{"compound": "SnS2", "space_group": "Ibam, orthorhombic", "method": "GW (G₀W₀@PBE)", "calculated VBM–CBM gap [eV]": 3.30, "expt.": "SnS2 (P-3m1): band gap = 2.22 eV (single crystal, n-type, grown by chlorine vapor transport)"}
{"compound": "TiSnSe4", "space_group": "P-3m1", "method": "PBE", "calculated VBM–CBM gap [eV]": 0.00}
{"compound": "Pb2CeWS6", "space_group": "P4/mmm, tetragonal", "method": "r2SCAN", "calculated VBM–CBM gap [eV]": 0.00}
{"compound": "Pb2ZrTiO6", "space_group": "P4mm", "system": "-4.5% biaxial strain in the (001) plane, other dimensions held", "method": "mBJ+SOC", "calculated VBM–CBM gap [eV]": 3.01}
{"compound": "β-Si3N4", "system": "uniaxial strain ε = +3% along [0001]", "method": "PBEsol+D3(BJ)", "calculated VBM–CBM gap [eV]": 3.38, "expt.": "unstrained Si3N4 (amorphous): band gap = 5.0 eV (approximate value)"}
{"compound": "CdZnW2O8", "space_group": "P2, monoclinic", "system": "biaxially strained by -1% in the (001) plane", "method": "PBE0@PBE", "calculated VBM–CBM gap [eV]": 5.41}
{"compound": "SnGeS2", "space_group": "Pmn21", "system": "+3.6% shear strain between [001] and [100]", "method": "PBEsol0", "calculated VBM–CBM gap [eV]": 1.78}
{"compound": "Ti5S2Se8", "space_group": "P-3m1, trigonal", "system": "cell parameters taken from Hf5S2Se8", "method": "PBE+D3(BJ)", "calculated VBM–CBM gap [eV]": 0.00}